formula	symmetry	case	functional	remark	result
bare Si(100), with buckled dimers (p(2×2))	-	F atom (in FS; bonded to S) of reacted SF4 (split into FS (on Si) and 3 × F (on Si)), coverage 0.85 per nm²	PBEsol ΔSCF on r²SCAN+rVV10 geometries	its lab check passed, but had no case like this; other products may be lower; less sure, as electrons probably drifted into a level that the hole pulls down	core-level F 1s binding energy (from the vacuum level of the adsorbate-free surface, calibrated to one measured line) 689.88 eV
zinc blende silicon carbide	-	Va_Si–Va_C complex, 3C polytype, charge 0, spin 1, about C3v symmetry, nucleus: Si with 4 C at 1.88 to 1.89 Å, 4.72 Å from the atom with the most spin, mean of 3 alike	DD-PBE0 on HSE06 geometries	-	net spin on the atom (in its Voronoi cell) -0.001 electrons
Ge(001)-(2×1):H surface, apart from the reacting sites	-	reaction Si3H8(g) → Si2H5* + SiH3* (dissociative adsorption) at the two atoms of one dimer (bare Ge and bare Ge), 2.56 nm² cell	HSE06-D3(BJ)//r²SCAN+rVV10	r2SCAN+rVV10 missed its lab check on barriers; one fragment hasn't reached its own site; other bonds change too	reverse barrier 0.25 eV
thermal ALD of NbSi2 on Si-terminated NbSi2(10-12) from NbCp(CO)4, then SiH3Cl	-	doses: 10 Pa for 2 s then 100 Pa for 10 s, with 5 s purges	a mean-field microkinetic model on RPBE//rev-vdW-DF2 (worse than guessing on published processes)	this model missed its lab check; the model has no sink for the precursor's carbon, so any that stays limits growth; saturation is unsure, as dense layers rebuild the surface; no growth of NbSi2; that may be false, as this functional puts deposition too far uphill	net Nb growth per cycle (100 °C) 0.00 atoms/nm²; net Si growth per cycle (100 °C) 0.00 atoms/nm²; net Nb growth per cycle (200 °C) 0.00 atoms/nm²; net Si growth per cycle (200 °C) 0.00 atoms/nm²; net Nb growth per cycle (300 °C) 0.00 atoms/nm²; net Si growth per cycle (300 °C) 0.00 atoms/nm²
h-boron nitride	-	Hᵢ, with the pure elements as reservoirs	rev-vdW-DF2 with HSE06 band edges	not checked against measurements	formation energy with Fermi level in mid gap 1.94 eV; most stable charge with Fermi level in mid gap 1 e
CoSi2	Fm-3m	dissolved Ti, rich limits set by the pure elements or spontaneous vacancies, ignoring other compounds	PBEsol on r²SCAN geometries	the same calculation in r2SCAN missed its lab check; this route is in doubt	equilibrium activation energy of diffusion by Co vacancies, from its most stable site (Co-rich) 7.05 eV; equilibrium activation energy of diffusion by Co vacancies, from its most stable site (Si-rich) 3.58 eV
Gd-doped polar orthorhombic Hf₀.₅Zr₀.₅O₂ (Pca2₁) with Gd on 6.25% of cation sites and charge-compensating vacancies on 1.56% of O sites	-	(001) film at +1% biaxial strain, one quasi-random Hf15Zr15Gd2O63 cell, uniform polarization reversal with the polar and spacer layers swapping roles	r2SCAN meta-GGA	the same calculation in r2SCAN+rVV10 missed its lab check; real films switch at far lower fields	intrinsic coercive field from the path's steepest slope (forward) 16.6 MV/cm; intrinsic coercive field from the path's steepest slope (backward) 22.9 MV/cm
gas-phase electron-impact dissociative ionization MoO₂ClBr + e⁻ → Br⁺ + MoO₂Cl + 2e⁻	-	-	ωB97M-V//ωB97X-D3(BJ)	not checked against measurements	thermochemical threshold energy at 0 K 15.10 eV
bare ruthenium(0001)	-	reaction Ru(chd)(CO)3 → Ru(chd)(CO)3* (between the inhibitors; Ru(chd)(CO)3 = tricarbonyl(1,3-cyclohexadiene)ruthenium) at a full inhibitor layer of butanal (bound by butanal → C4H7O* + ½ H2; 3.8 per nm²), less one molecule per cell,, 1.57 nm² cell	optB88-vdW//r²SCAN+rVV10	not checked against measurements; the inhibitors move aside, over an unknown barrier; the top may be a constrained point on the way into the layer	transition-state energy (relative to the separated reactants) -0.05 eV; activation barrier (from the adsorbed state) 0.82 eV
polar orthorhombic (Pca21) HfO₂ with N on 3.12% of the anion sites and compensating vacancies on 1.56% of the O sites	-	stress-free, Hf32O61N2 cell, uniform polarization reversal with oxygen crossing the cation planes, through Pbcm	r2SCAN meta-GGA	the same calculation in r2SCAN+rVV10 missed its lab check; real films switch at far lower fields	intrinsic coercive field from the path's steepest slope (forward) 20.8 MV/cm; intrinsic coercive field from the path's steepest slope (backward) 19.9 MV/cm
α-Al2O3	R-3c	V on Al's site, charge -1, 3 unpaired electrons, no free-carrier scattering, 1e20 defects/cm³, averaged over directions	r²SCAN + T-matrix and Boltzmann transport	this method missed its lab check on dopants that give free carriers; leaves out scattering by the defect's spin or reorientation	lattice thermal conductivity at 300 K (with only the defect's mass change) 37.2 W/(m K)
clean Si(001)-(2×1) with one As atom in the nearest equivalent top-layer site not bonded to the reaction site	-	reaction PH3(g) → PH2* + H* (dissociative adsorption) at the two atoms of one dimer (bare Si and bare Si), 2.36 nm² cell	transition-state theory on r²SCAN+rVV10	this method missed its lab check on barriers; the adsorbed state is at another site	log10 of the rate constant of crossing the barrier in s⁻¹ (from the adsorbed state, 400 °C) 7.3; log10 of the rate constant of crossing the barrier in s⁻¹ (from the adsorbed state, 600 °C) 8.5; log10 of the rate constant of crossing the barrier in s⁻¹ (from the adsorbed state, 800 °C) 9.3; log10 of the rate constant of crossing the barrier in s⁻¹ (from the adsorbed state, 1000 °C) 9.8
two-atom system of uncharged As and Nb in free space	-	lowest electronic state found, classical scattering by the repulsive part of the potential, by centre-of-mass energy	scalar-relativistic LDA	not checked against measurements	momentum-transfer cross section (at 100 eV) 4.43 Å²; momentum-transfer cross section (at 300 eV) 2.76 Å²; momentum-transfer cross section (at 1000 eV) 1.48 Å²; momentum-transfer cross section (at 3000 eV) 0.794 Å²
scandium trialuminide	Pm3̄m, No. 221	slip by 1/2[11̄0] on the (111) plane, between atomic planes 2.29 Å apart, under 3% compressive strain along the plane's normal, counting the work against that constant stress	r2SCAN meta-GGA	not checked against measurements	unstable stacking fault energy (relaxed only along the normal) 1273 mJ/m²; fraction of the slip at the energy's maximum (relaxed only along the normal) 0.6; greatest restoring stress (relaxed only along the normal) 12.30 GPa; fault energy after the whole slip (relaxed only along the normal) 728 mJ/m²
wurtzite GaN	P63mc	interstitial W, net spin 0 μB at charge +4 and 1 μB at charge +3, in a metastable form at charge +4	HSE06 hybrid DFT	such values missed their lab check	emission width at 0 K (electron capture at charge +4) 0.38 eV
adsorbate layer of CH₃O on Si-terminated RhSi(011) with the MnP structure (axes c > a > b)	-	1.58 nm² cell	rev-vdW-DF2	the surface itself rearranges; may be far too high, as forms that rebuild the surface were set aside	work function (10.7 per nm²) 3.12 eV; mean Bader charge per adsorbate (10.7 per nm²) -0.79 e; work function (11.4 per nm²) 3.19 eV; mean Bader charge per adsorbate (11.4 per nm²) -0.79 e; work function (12.0 per nm²) 2.97 eV; mean Bader charge per adsorbate (12.0 per nm²) -0.79 e
gas-phase reaction MoCl2(OiPr)3 → MoCl(OiPr)3 + Cl	-	-	a collision-limit estimate on r²SCAN-D4//PBE0-D3(BJ)	not checked against measurements	log10 of an upper bound on the high-pressure rate constant in s⁻¹ (200 °C) -17.9; log10 of an upper bound on the high-pressure rate constant in s⁻¹ (300 °C) -11.9; log10 of an upper bound on the high-pressure rate constant in s⁻¹ (400 °C) -7.7
short-circuited ZrN(111)/Al₀.₆₇Sc₀.₃₃N(0001)/ZrN(111) capacitor with a wurtzite film and N-terminated electrodes	-	8 cation planes thick, ordered alloy with zigzag chains of the rarer cation, rock-salt ZrN strained to fit the film, abrupt single-domain model	r²SCAN+rVV10	this method missed its lab check; an electrode reconstructed; includes any change in the interface's bonding	change in the electron barrier on polarization switching (pointing away from the electrode minus toward it) 0.79 eV; change in the electron barrier on polarization switching (pointing away from the electrode minus toward it, scaled to a thick film) 0.84 eV; effective screening length 0.035 Å
bare (100) face of TiN	-	C atom (in C9H24HfN3; bonded to 3 H and N; one of 3 alike) of the adsorbed product of the step Hf(NEtMe)4 → Hf(NEtMe)3* + NEtMe*, coverage 0.86 per nm²	RPBE ΔSCF on r²SCAN+rVV10 geometries	not checked against measurements; the product may have lower forms; the hole is probably overscreened in this small cell	core-level C 1s binding-energy shift (relative to C bonded to 3 H and N in gaseous Hf(NEtMe)4, after adding the adsorbate-free surface's work function) -1.42 eV
a-SiO₂ (4.1 Si-CH₃/nm²)	-	O atom (in a molecule with no bond to the surface; bonded to S; one of 2 alike) of intact adsorbed MeSO3H, coverage 0.69 per nm²	r²SCAN ΔSCF on r²SCAN+rVV10 geometries	its lab check passed, but had no case like this; one small patch, and a learned potential made the glass	core-level O 1s binding energy (from the vacuum level of the adsorbate-free surface, calibrated to one measured line) 536.79 eV; core-level O 1s binding-energy shift (relative to the substrate's own line) -0.54 eV; initial-state part of the O 1s shift (relative to the substrate's own line) -0.67 eV; final-state (screening) part of the O 1s shift (relative to the substrate's own line) 0.13 eV
2H-WSe2	P63/mmc	O on Se's site next to a vacancy of W, 2H polytype, at the measured lattice, charge 0, Cs symmetry, local vibrational mode: the 3rd highest of 4	HSE06 hybrid DFT	the ground state's spin is unsure; may lie within the host's longitudinal optical band	harmonic wavenumber 330 cm-1
gas-phase dissociative ionization e⁻ + AlH3(NCMe) → AlH2(NCMe)⁺ + H + 2 e⁻	-	NCMe: acetonitrile	CCSD(T)//ωB97X-D3(BJ)	not checked against measurements	thermochemical threshold energy at 0 K 8.87 eV
an isolated pair of neutral Sc and Au atoms	-	lowest electronic state found, positive if the Au end is positive	scalar-relativistic r²SCAN	-	dipole moment (1.3 Å apart) -5.59 D; dipole moment (1.4 Å apart) -1.81 D; dipole moment (1.5 Å apart) -2.21 D; dipole moment (1.6 Å apart) -2.59 D; dipole moment (1.8 Å apart) -0.14 D; dipole moment (2 Å apart) -0.70 D
non-crystalline In–Ga–Zn oxide with [In]:[Ga]:[Zn] = 2:2:1	-	O atom (of a hydroxyl; neighbours Ga at 1.93 Å (which has 5 O), In at 2.19 Å (6 O); H at 1.001 Å; 1.0 Å from the defect) at interstitial H (charge -1; as a hydroxyl; nearest metals Ga at 2.3 Å, In at 2.5 Å, In at 2.7 Å, In at 2.9 Å and Zn at 3.2 Å)	r2SCAN meta-GGA	not checked against measurements; a learned potential made the glass; metals trap two of the electrons, and in HSE06 such forms are almost never as stable as charge +1; without the cell's charged background, about 0.2 eV higher per unit of positive charge; with the core hole its sign may differ	initial-state O 1s binding-energy shift (relative to its element's mean in the defect-free film) -0.09 eV; initial-state O 1s binding-energy shift (relative to the same atom without the defect) 0.44 eV